formula, symmetry, system, method, remark, result
bare (010) face of beta-phase Ga2O3, -, "reaction Ga* + Al(C2H5)3(g) → [1 Al in Ga's place]* + Ga(C2H5)3(g) at a top Ga atom (originally bonded to 3 O), 1.37 nm² supercell", RPBE//r2SCAN+rVV10, "not checked against measurements; the surface is metastable, as it has a lower form", ΔE of the conversion reaction -2.48 eV
Al(CH2CHCH2)I2* → AlI2* + CH2CHCH2* on Al-terminated NiAl(100), -, -, RPBE//rev-vdW-DF2, this method puts whole depositions too far uphill; an adsorbate has partly split, ΔE_r (each adsorbed species calculated separately) -0.35 eV
SiH3N(CH3)2 adsorbed on Si-terminated Mo3Si(110) precovered with 5.9 I per nm², -, 1.35 nm² cell, rev-vdW-DF2, -, adsorbate net charge from Bader charge analysis 0.02 e; work function shift upon adsorption -0.20 eV; highest adsorbate normal-mode frequency (harmonic approximation) 3000 cm⁻¹
Si4O5N2 (amorphous), -, "reaction Si-O + HCl → Si-Cl + H-O of one molecule with one Si-O bond, site selected as typical, Si–O distance 1.61 Å, first shell of 2 O and 2 N for the attacked Si and 2 Si for the leaving O, Si–O–Si = 167°", r2SCAN on r2SCAN+rVV10 geometries, "barely checked against measurements; a learned potential made the glass; probably about 0.2 eV too low, to judge by coupled cluster on molecules; the highest of 2 saddles; a higher saddle may lie on the way", E(TS) − E(free molecule) − E(empty glass) 1.85 eV; activation energy E_a from the lowest-energy pre-reaction state at the bond 1.03 eV
corundum (aluminium oxide), -, "Hf-Ge pair (HfAl–GeAl), charge -1, spin 1/2, about C3 symmetry, nucleus: Al with 6 O at 1.86 to 1.99 Å, 3.33 Å from the atom with the most spin", DD-PBE0 on HSE06 geometries, the isotropic part lacks core polarization, a_iso(²⁷Al) -4.54 MHz; ²⁷Al anisotropic hyperfine constant b (A∥ = a + 2b) 0.96 MHz
Ti2AlN, P63/mmc, Ca on Al's site, PBEsol on r2SCAN geometries, not checked against measurements, dissolution energy of Ca with elemental bulk Ca and Al as reference states 2.78 eV
hexagonal lanthanum(III) oxide, P-3m1, "O-Zr pair (O_i–Zr_La), q = +1, O site (6 × La, 2.73 Å)", r2SCAN, such values missed their lab check, "defect-induced change in the 1s binding energy of one oxygen atom 1.1 Å from the center of the defect (initial-state model, relative to the perfect crystal) 2.58 eV; defect-induced change in the 1s binding energy of one oxygen atom 2.0 Å from the center of the defect (initial-state model, relative to the perfect crystal) 0.37 eV; defect-induced change in the 1s binding energy of one oxygen atom 2.2 Å from the center of the defect (initial-state model, relative to the perfect crystal) 0.36 eV; defect-induced change in the 1s binding energy of one oxygen atom 2.3 Å from the center of the defect (initial-state model, relative to the perfect crystal) 0.24 eV; defect-induced change in the 1s binding energy of one oxygen atom 2.4 Å from the center of the defect (initial-state model, relative to the perfect crystal) 2.57 eV; defect-induced change in the 1s binding energy of one oxygen atom 2.9 Å from the center of the defect (initial-state model, relative to the perfect crystal) 0.43 eV"
monoclinic HfO2, P21/c, "Sn on Hf's site next to interstitial Cu, charge +2, spin 1/2, about C1 symmetry, nucleus: Sn with 7 O at 2.03 to 2.37 Å and 1 Cu at 2.53 Å, part of the defect, 2.53 Å from the atom with the most spin", DD-PBE0 on HSE06 geometries, the isotropic part lacks core polarization, Fermi contact term of the ¹¹⁹Sn hyperfine interaction 28.9 MHz; ¹¹⁹Sn dipolar hyperfine coupling T (A∥ = a_iso + 2T) -1.19 MHz